one-shot HSE06 on r²SCAN+rVV10 orbitals and geometries run on a free-standing (100) film of 6 cation layers cut from non-polar orthorhombic (Pbcn) HfO2, indexed on a 4.9 × 5.7 × 5.2 Å cell, at -3% biaxial strain, bare (remark: not checked against measurements; it may have no barrier to the lower form; only metastable; the k-mesh can miss a band edge) finished: EEA from the bulk CB edge on the high-vacuum-level side of the film = 2.10 eV, Eea relative to the bulk conduction-band edge (face with the lower vacuum energy) = 1.86 eV